| crystal | case | functional | length of the newly formed Al-N bond in the product [Å] | length of the newly formed H-N bond in the product [Å] |
|---|---|---|---|---|
| β-Si3N4(0001) with 6.0 NH2 and 6.0 NH per nm² | reaction N-AlMeCl* + NH3 → N-AlCl(NH2)* + CH4 (co-reactant's ligand exchange; following N-H* + AlMe2Cl → N-AlMeCl* + CH4; the grafted Al is bonded to one N and two NH2 of the surface), 1.50 nm² cell | r²SCAN+rVV10 | 1.82 | 1.02 |